monoclinic gallium oxide, zinc–chlorine complex (Zn$_\text{Ga}$–Cl$_\text{O}$), charge +1, spin 1/2, on the Ga site with 4 O at a mean 1.84 Å and the O site with 3 Ga at a mean 1.91 Å, about C1 symmetry, nucleus: Zn with 3 O at 1.84 to 1.93 Å and 1 Cl at 2.31 Å, part of the defect, 1.93 Å from the atom with the most spin / PBEsol on HSE06 geometries (remark: the isotropic part lacks core polarization) / ⁶⁷Zn Fermi contact parameter a -11.8 MHz / ⁶⁷Zn dipolar hyperfine coupling T (A∥ = a$_{iso}$ + 2T) -1.33 MHz
nickel disilicide (#225), iron-for-nickel substitution (Fe$_\text{Ni}$) / PBEsol on r2SCAN geometries (remark: not checked against measurements) / Fe impurity formation energy, referenced to bulk Fe and bulk Ni -0.83 eV
bond-breaking step N$_2$O* → NO* + nitrogen adatom on molybdenum (110) with a preadsorbed CH$_2$CHCHCH$_2$ density of 1.8 nm⁻², periodic surface cell of 1.12 square nanometres / RPBE//rev-vdW-DF2 (remark: not checked against measurements; the layer rearranges into a higher form than its reference, and a lower one may exist; an adsorbed state may be short-lived; it may split as it lands; the layer rearranges into a lower form than its reference; the layer has a lower arrangement that the search missed) / energy change of the surface reaction, each species adsorbed on its own -2.21 eV
bare Ir(111), band of the rock of CH3 bonded to Pt (mixed with the bend of CH bonded to two C and Pt; 5 modes per cell) at the reacting site after the step Pt(MeCp)Me3 → Pt(MeCp)Me2* + Me*, 1.0 nm² cell / r2SCAN+rVV10 (remark: such values missed their lab check in r2SCAN+rVV10; other bonds also changed, which the equation doesn't show; the product may have lower forms) / lower end of the band's harmonic frequency range 771 1/cm / harmonic wavenumber of the highest mode in the band 833 1/cm
cyclo[C(CH3)CH2CH2CH2CH2] adsorbed on Si-terminated HfSi(210) (axes b < c < a) / rev-vdW-DF2 / d$_{min}$(C–Hf), adsorbate C to surface Hf 2.76 Å / d$_{min}$(C–Si), adsorbate C to surface Si 2.01 Å / d$_{max}$(C-C) within the adsorbate 1.55 Å
fluorinated monoclinic ZrO$_2$($\bar{1}$11) surface at a F coverage of 18.0 nm⁻², ligand transfer F* + SnCl4 → Cl* + SnFCl3, which hands Cl to a top Zr atom (originally bonded to 5 F and 3 O), in-plane supercell area: 1.33 nm2 / rev-vdW-DF2//r2SCAN+rVV10 (remark: not checked against measurements; the ligand ends on another atom; the starting site has a lower form; the surface is metastable, as it has a lower form) / reaction energy ΔE = E(separated products) − E(separated reactants) 0.65 eV / E$_{des}$(product) 0.31 eV
homogeneous gas reaction in which IrCl(CO)3 and SiH2I2 swap ligands to yield IrI(CO)3 and SiH2ClI / PBE0-D3(BJ)//ωB97X-D3(BJ) (remark: not checked against measurements) / reaction enthalpy ΔH$_r$ (298 K) -47.6 kJ/mol
aqueous conversion of [Hf(C2H3O2)2(OH)4]²⁻ (distorted pentagonal bipyramidal, singlet, ligand bound by 3 carboxyl O) to [Hf(C2H3O2)2(OH)4]²⁻ (octahedral, singlet, ligand bound by 2 carboxyl O), ligand, in any protonation state: acetate / PBE0-D3(BJ)/SMD//B3LYP-D4 with no outer waters (remark: not checked against measurements) / standard Gibbs free energy change at 25 °C -12.3 kJ/mol
reaction SiH$_3$CH$_3$* → CH$_3$* + SiH$_3$* on Ni/Si-terminated NiSi(111) precovered with 6.9 Cl per nm², periodic surface cell of 1.16 square nanometres / optB88-vdW//rev-vdW-DF2 (remark: not checked against measurements; the layer rearranges into a higher form than its reference, and a lower one may exist) / energy change of the surface reaction, each species adsorbed on its own 0.03 eV
TiN(111) with a mixed O/OH termination (O:OH = 2:1) filling all sites of the next N layer, Si atom (in Cl5Si2; bonded to 3 Cl and Si) of the adsorbed product of the step O-H* + Si2Cl6 → O-Si(SiCl3)Cl2* + HCl (SiCl3 = trichlorosilyl), 1.08 nm⁻² coverage / r2SCAN ΔSCF on r2SCAN+rVV10 geometries (remark: not checked against measurements; an idealized termination; the product may have lower forms) / Si 2p3/2 binding energy shift with respect to Si bound to 3 Cl and another Si in gaseous Si$_2$Cl$_6$ (adsorbate-free surface's work function added) -2.49 eV / initial-state part of the Si 2p3/2 XPS chemical shift relative to silicon with 3 Cl and one Si as bonded neighbors in Si$_2$Cl$_6$ vapor (work function of the surface before adsorption added) -0.79 eV / screening contribution to the Si 2p3/2 binding energy shift with respect to Si bound to 3 Cl and Si in gaseous Si$_2$Cl$_6$ (adsorbate-free surface work function added) -1.70 eV
MoSi2 (I4/mmm), free-standing 2 nm diameter [110] nanowire, 106 atoms per repeat, as Mo36Si70, 300 K, current along the wire, by projection on atomic spheres / r²SCAN (remark: magnetic here, unlike the bulk, perhaps spuriously; functionals differ widely on its moments; its moments gain little, and may vanish with more k-points; the k-mesh may miscount a channel) / fraction of the ballistic conductance carried by undercoordinated atoms 77.0 %
(01$\bar{1}$2)-oriented InF$_3$ surface, reaction In(CF3COO)2* + F* → In vacancy + InF(CF3COO)2(g) at a top In atom (originally bonded to 6 F), in-plane supercell area: 1.17 nm2 / RPBE//r2SCAN+rVV10 (remark: not checked against measurements; a state may be metastable) / energy required for desorption of the etch product 2.18 eV